Simulation summary

[PET-OMat-S (machine-learned potential)] Ti2CoCu [P4/mmm], +0.5% biaxial strain in the (100) plane: volume = 14 Å³/atom